DFT results

Within r2SCAN+U+rVV10, TlMgVCl$_6$ (space group C2/c) is found to have a principal component of the electric field gradient at the vanadium site of 6.81 ×10²¹ V/m², a quadrupole asymmetry parameter for vanadium of 0.73, a magnitude of the V quadrupole coupling constant of 8.56 MHz and a V NQR frequency ν$_{NQR}$ (highest line) of 1.73 MHz.